With ωB97M-V//ωB97X-D3(BJ), we obtain for gaseous ZnCl(OtBu) (name: (tert-butoxo)chlorozinc) a ΔE_relax (cation, neutral geometry → cation geometry) of -0.39 eV. Calculations on gaseous OsS2 (name: osmium disulfide) with ωB97M-V//ωB97X-D3(BJ) (remark: spin-contaminated) yield a ΔE_relax (cation, neutral geometry → cation geometry) of -0.17 eV. Calculations on gaseous RuBr(CO)2 (name: bromodicarbonylruthenium) with ωB97M-V//ωB97X-D3(BJ) yield a ΔE_relax (cation, neutral geometry → cation geometry) of -0.76 eV and a ΔE_relax (anion, neutral geometry → anion geometry) of -0.18 eV. With ωB97M-V//ωB97X-D3(BJ), we obtain for gaseous AlHBr2 (name: dibromohydridoaluminium) a ΔE_relax (cation, neutral geometry → cation geometry) of -0.65 eV.